First-principles data

According to HSE06, Cs2 O1 P2 S5 [Imm2] has a mean O NN distance of 1.651 Å.

According to r2SCAN, Cs2 I2 O1 S5 [Cm] has a mean O NN distance of 1.830 Å and a mean S NN distance of 2.310 Å.

At the PBEsol level, Ba1 Ni1 O1 S3 Sr2 [C2/c] shows a mean O NN distance of 2.411 Å and a mean S NN distance of 2.114 Å.

According to r2SCAN, Au2 Ba4 O6 S2 Sr1 [C2/m] has a mean O NN distance of 2.048 Å and a mean S NN distance of 2.347 Å.

At the r2SCAN level, H2 O1 S1 Se2 Y2 [Pm] shows a mean O NN distance of 0.969 Å and a mean S NN distance of 1.335 Å.